First-principles data

formula	space group	method	result
Hg₄Mg₂Se₅S	Cm	SOGGA	energy of mixing from MgHg2S3 and MgHg2Se3 in the Imm2 structure -3.509 meV/atom
ZnRh₂Sr	R-3m	r2SCAN	resistivity at 300 K 42 μΩ cm